## W₃MoO₁₂ [P4]
HSE06@PBE results
calculated bandgap energy: 2.35 eV

## Sc₂GaN₃ [P3̄m1], on the lattice of Sc2InN3
GW (G0W0@PBE) results
calculated bandgap energy: 1.85 eV

## zinc-blende CdTe [F-43m], -0.5% biaxial strain in the (110) plane
TPSS results
calculated bandgap energy: 0.81 eV
measured: unstrained CdTe (cubic, F-43m): band gap 1.45 eV

## Cs₃Bi [Fm3̄m], at 2 GPa
GW (G0W0@LDA) results
calculated bandgap energy: 1.46 eV
measured: Cs3Bi (phase not stated) at ambient pressure: band gap 0.55 eV

## Cs₂MoTlF₆ [Fm3̄m]
HSE06 results
calculated bandgap energy: 3.70 eV

## K2Au3 [Immm], +1.2% biaxial strain in the (001) plane
PBEsol results
calculated bandgap energy: 0.00 eV

## Na₂LiAg₂F₅ [Imm2], at 6 GPa
HSE06@PBE results
calculated bandgap energy: 2.63 eV

## NaAgClBr [R3m], -0.75% biaxial strain in the (0001) plane
PBEsol results
calculated bandgap energy: 2.12 eV

## CO₂ [C222₁]
HSEsol results
calculated bandgap energy: 9.04 eV

## In₃GaO₆ [R3], +2.4% uniaxial strain along [0001]
PBE results
calculated bandgap energy: 1.14 eV

## CsYHgSe₃ [Cmcm], +2% biaxial strain in the (001) plane, other dimensions held
HSE06@PBE results
calculated bandgap energy: 2.27 eV
measured: unstrained CsYHgSe3 (orthorhombic, Cmcm): band gap 2.54 eV (single crystal, (001) face, measured on (001) crystal face)

## TiVSi₄ [Amm2], -2.4% biaxial strain in the (010) plane
PBEsol results
calculated bandgap energy: 0.00 eV

## WPtP₂F₂ [P3m1], at 1.5 GPa
PBE results
calculated bandgap energy: 0.00 eV

## Cs₄As₃Cl₃ [Cm]
PBEsol results
calculated bandgap energy: 0.45 eV

## VNbN2 [P3m1], at 3 GPa
WC results
calculated bandgap energy: 0.00 eV

## spinel Y₂CdSe₄
HSE06 results
calculated bandgap energy: 1.52 eV